DFT results

crystal	symmetry	case	method	remark	result
w-Ga0.75Sc0.25N:Y with Y at 8.33% of cation sites	-	stress-free, Ga32Sc12Y4N48 SQS supercell, one configuration	LDA	not checked against measurements	longitudinal sound speed along c at open circuit 6.86 km/s
atomic H adsorbed on AlN(10-10), with one OH on each top Al and one H on each top N	-	coverage of 1.08 nm⁻²	RPBE-D3//r²SCAN+rVV10	not checked against measurements; the surface is metastable, as it has a lower form	adsorption energy (negative if bound) -0.08 eV; adsorption energy (against half a free H2 molecule) 2.21 eV
amorphous oxide of Ga and Zn in the atomic ratio 1:1	-	O atom (bonded to 3 Ga and 1 Zn at 1.89 to 2.01 Å), defect-free, melt-quenched sample 2	r²SCAN	such values missed their lab check; a learned potential made the glass	quadrupole coupling C_Q of ¹⁷O 2.77 MHz; field-gradient asymmetry η 0.84
the gas-phase dissociation TiF4(NHMe2) → TiF3(NHMe2) + F	-	-	B2GP-PLYP-D3(BJ)//ωB97X-D3(BJ)	not checked against measurements	bond dissociation energy at 0 K 5.42 eV
Nb2P5	Pnma	-	RPBE//rev-vdW-DF2	not checked against measurements	energy of formation (from solid Nb and black phosphorus) -0.58 eV per atom
amorphous 5:1:3 indium-gallium-zinc oxide	-	In atom (bonded to 5 O; to 6 O without the defect; 2.38 Å from the defect) at an O vacancy (charge 0; the missing O was bonded to 3 In; nearest metals In at 2.0 Å, Zn at 2.2 Å, In at 2.4 Å, In at 2.5 Å and In at 2.9 Å)	r²SCAN	such values missed their lab check, which had only other elements; a learned potential made the glass; the structure isn't a minimum in HSE06; it may ionize in a larger cell	quadrupole coupling C_Q of ¹¹⁵In 249 MHz; field-gradient asymmetry η 0.37
zinc telluride	-	C replacing Zn (C_Zn)	HSE06	spin-orbit coupling matters here, and is left out	transition level above valence band (+2/+1) 0.31 eV; transition level below conduction band (+2/+1) 2.01 eV; transition level above valence band (+1/0) 0.63 eV; transition level below conduction band (+1/0) 1.69 eV; transition level above valence band (0/-2) 1.72 eV; transition level below conduction band (0/-2) 0.61 eV
the gas-phase dissociative ionization e⁻ + ZrCp2Cl → ZrCpCl⁺ + Cp + 2 e⁻	-	-	ωB97M-V//ωB97X-D3(BJ)	not checked against measurements	thermochemical threshold energy at 0 K 10.77 eV